| formula | space group | case | method | result |
|---|---|---|---|---|
| ThOsH6 | R-3m | +2% biaxial strain in the (10-10) plane | r²SCAN | volume 8.9 Å³/atom |
| AlZnMgCa | F-43m, cubic | at 6 GPa | GGA-PBEsol | lowest optical phonon at the zone centre (negative if imaginary) 141.4 cm⁻¹ |
| Sn3CoHf2 | Cmmm, orthorhombic | - | GGA-PBEsol | density of states within about 0.2 eV of the Fermi level 0.834 states/eV per atom; shear modulus (Hill average) 31.16 GPa; Young's modulus (Hill average) 84.66 GPa; Poisson's ratio (Hill average) 0.358; longitudinal speed of sound in a polycrystal 3.853 km/s; transverse speed of sound in a polycrystal 1.810 km/s |
| Zn3PdN | Pm-3m, cubic | - | OFR2 | volume 13.1 Å³/atom |
| TaAl2LiO6 | Pnnm, orthorhombic | - | GGA-PBEsol | hole mass (harmonic mean over directions) 1.674 m_e; shear modulus (Hill average) 106.6 GPa; Young's modulus (Hill average) 268.1 GPa; Poisson's ratio (Hill average) 0.257; longitudinal speed of sound in a polycrystal 7.553 km/s |
| GaCdAsSe | R3m, rhombohedral | - | HSE | calculated smallest direct gap 0.939 eV; hole mass (harmonic mean over directions) 0.132 m_e |
| Pd3NiSi8 | Pm-3m, cubic | - | r²SCAN | volume 15.3 Å³/atom |
| MgCdHgS3 | Cm | - | PET-MAD-S 1.6+D3(BJ) (machine-learned potential) | lowest optical phonon at the zone centre (negative if imaginary) 33.69 cm⁻¹; mean lattice thermal conductivity at 300 K 1.672 W/(m K); mean lattice thermal conductivity at 300 K with a single isotope of each element 1.694 W/(m K) |